When tetragonal Th$_2$In [I4/mcm] is calculated with SevenNet-l3i5 (machine-learned potential) (remark: without LO-TO splitting), the top zone-centre optical mode is 166 cm⁻¹.
We ran DFT (PBE) on Cs2Au2Br5Cl [Fmm2] and found that its lattice constant a is 11.12 Å, its lattice constant b is 11.76 Å, its c is 11.18 Å, its density is 4.970 g/cc, its nearest-neighbor distance averaged over all atoms is 2.750 Å and its shortest center-to-vertex distance in the Cs coordination polyhedron is 3.970 Å.
We ran HSE06 hybrid DFT on LiNbO3 [Pm-3m] and found that its computed minimum vertical band gap is 3.857 eV. Measurements on LiNbO3 (R3c) find a smallest direct gap of 3.9 eV (single crystal, 298 K, direct transition).
When rhombohedral WTeO$_6$ [R$\bar{3}$] (+2% biaxial strain in the (0001) plane) is calculated with HSE06@PBE, the computed electronic band gap is 2.94 eV.
We ran DFT-LDA on SrAl2HfO6 [Imm2] (-3% uniaxial strain along [100]) and found that its computed minimum vertical band gap is 3.952 eV.
When trigonal HgZnS$_2$ [P3m1] is calculated with mBJ, the directionally averaged hole effective mass (harmonic mean) is 0.535 m_e.
When orthorhombic Ir$_3$Ag [Cmmm] is calculated with DFT (PBE), the density of states within about 0.2 eV of the Fermi energy is 1.540 states/eV per atom and the average band velocity magnitude at E$_F$ is 3.227 10⁵ m/s.
We ran DFT (PBEsol) on rhombohedral CdZnSe$_2$ [R3m] (remark: without LO-TO splitting) and found that its top zone-centre optical mode is 211 cm⁻¹.